Aluminum incorporated on the silicon sublattice (Al<sub>Si</sub>) in α-quartz silica was studied in HSE06 (remark: a lower state may be missing; a further charge may be stable; not checked against measurements), where its highest thermodynamically stable charge state equals 1 e and its q<sub>min</sub> (lowest stable charge state) equals -1 e.
the gas-phase dissociative ionization e⁻ + GaMe(OH)2 → GaMe(OH)⁺ + OH + 2 e⁻ was studied in ωB97M-V//ωB97X-D3(BJ) (remark: not checked against measurements), where its thermochemical threshold E<sub>th</sub>(0 K) equals 11.14 eV.
Within r2SCAN+rVV10, formerly bare NiO(100) after exchanging 2.9 O per nm² for Cl at 2 Cl per O (A = 1.38 nm² per surface cell) (remark: a rebuilt layer, which a real surface needn't reach; from a provisional projection) is found to have an arithmetic mean of the Cl-Ni ICOHP over added Cl atoms bonded to 2 Ni of -1.99 eV and an ICOBI-derived mean bond order of Cl–Ni bonds formed by added Cl having 2 Ni in the first coordination shell of 0.35.
SiH<sub>2</sub>Cl<sub>2</sub> adsorbate on the clean (111) surface of palladium (coverage 0.95 per nm², reacted: split into SiCl2 (on Pd) and 2 × H (on Pd), 2 Si-H bonds opened) was studied in vdW-DF2, where its length of the shortest adsorbate-to-surface Si-Pd bond equals 2.31 Å.
the fcc Rh Σ11 (113)[1-10] symmetric tilt GB with Ti at the boundary (replacing Rh, 8.35 solute atoms per nm²) was studied in LAK + Landauer transport (remark: the same calculation in r2SCAN missed its lab check on pure metals' clean boundaries; may not be converged), where its change in specific resistance relative to the clean grain boundary equals 0.477 fΩ m², its specific resistance equals 0.664 fΩ m², its average reflection probability R equals 61.3 % and its conductance per area from the Landauer formula equals 0.9235 ×10¹⁵ S/m².
Within transition-state theory on rev-vdW-DF2//r2SCAN+rVV10, the reaction [C6H17NSi2]H* + Ru(EtCp)2 → [C6H17NSi2]Ru(EtCp)* + EtCpH (Ru(EtCp)2 = bis(ethylcyclopentadienyl)ruthenium) at a full inhibitor layer of hexamethyldisilazane (bound by SiMe3(NHSiMe3) → Si2C6H18N* + ½ H2; 1.9 per nm²) on bare Ru(0001) slab (1.57 nm² periodic slab, gas held at 10 Pa) (remark: not checked against measurements; with estimated vibrations) is found to have a log10 of the rate constant from the adsorbed state in s⁻¹ at 250 °C of -12.0.
monoclinic (P21/c) HfO2 with Sc on 12.5% of the cation sites and compensating vacancies on 3.12% of the O sites (clamped to the polar phase's (001) plane at +2% biaxial strain, in its own lowest orientation, one quasi-random Hf28Sc4O62 cell) was studied in r2SCAN+rVV10, where its average volume per cation equals 34.38 Å³ and its σ<sub>∥</sub> (mean in-plane stress, tensile positive) equals 0.3 GPa.
Within rev-vdW-DF2, CH3CH2CH adsorbed on Si-terminated NiSi2(111) is found to have a q<sub>Bader</sub>(ads) of -0.82 e, a ΔWF on adsorption, 1.15 nm² per adsorbate of -0.25 eV and a highest adsorbate normal-mode frequency (harmonic approximation) of 3008 1/cm.
Within HISS, the hydrogen-vacancy pair (H<sub>i</sub>–Vac<sub>Ge</sub>) in germanium (net spin moment: 1 μB for charge -2, 0 μB for charge -3) is found to have a ΔQ (-2/-3) of 2.72 amu^½ Å and a largest atomic displacement between the -2 and -3 charge states of 0.20 Å.
Within HSE06, monoclinic (P21/c) Hf0.5Zr0.5O2 with Sb on 18.8% of the cation sites and compensating vacancies on 4.69% of the O sites (stress-free, one quasi-random Hf13Zr13Sb6O61 cell) (remark: not checked against measurements) is found to have a short lattice constant of the pseudocubic cell of 5.164 Å, an intermediate edge length of the pseudocubic cell of 5.223 Å and a pseudocubic long-axis length of 5.409 Å.
Within TASK on r2SCAN+rVV10 geometries, (0001)-oriented wurtzite Al<sub>0.67</sub>Sc<sub>0.33</sub>N between shorted (111)-oriented platinum electrodes (t<sub>FE</sub> = 16 cation layers, ordered alloy (minority-cation zigzag chains), Pt (fcc) strained to the FE, abrupt interfaces, single domain) (remark: not checked against measurements) is found to have an electric field in the film perpendicular to the interfaces (positive in the polarisation direction) of 0.9 MV/cm.
Within LDA, polar orthorhombic (Pca21) Hf0.5Zr0.5O2 with Y on 6.25% of the cation sites and compensating vacancies on 1.56% of the O sites ((111) film at 0% biaxial strain, one quasi-random Hf15Zr15Y2O63 cell, uniform polarization reversal with the polar and spacer layers swapping roles) (remark: not checked against measurements) is found to have a ferroelectric switching barrier of 42.5 meV per formula unit, a reaction energy of polarization switching, E<sub>final</sub> − E<sub>initial</sub>, without dopant rearrangement of 18.1 meV per formula unit and a ferroelectric polarization P<sub>s</sub> along c, half of the total reversal 2P_s of 51.1 μC cm⁻².
Within ωB97M-V//ωB97X-D3(BJ), gaseous Zr(MeCp) (name: (methylcyclopentadienyl)zirconium) (remark: the doublet is spin-contaminated, so the true gap may differ much; a ground state's spin is unsure) is found to have a ΔE<sub>elec</sub> (doublet − quartet) of 0.02 eV.
Interstitial Pt in NiSi (space group Pnma) was studied in r2SCAN (remark: not checked against measurements; it pushes an atom of Ni off its site), where its solution energy of Pt relative to bulk Pt equals 0.42 eV.
gaseous IrCp(CO) (name: carbonyl(cyclopentadienyl)iridium) was studied in B2GP-PLYP-D3(BJ)//ωB97X-D3(BJ) (remark: not checked against measurements; a ground state's spin is unsure), where its vertical ionization potential equals 7.12 eV, its adiabatic IE equals 6.89 eV, its vertical electron affinity equals 1.53 eV and its adiabatic electron affinity (EA_a) equals 1.81 eV.
Within CCSD(T)//PBE0-D3(BJ), the gas-phase reaction Ta(SiH3)F4 → Ta(SiH3)F3 + F is found to have a BDE at 298 K of 585.0 kJ/mol.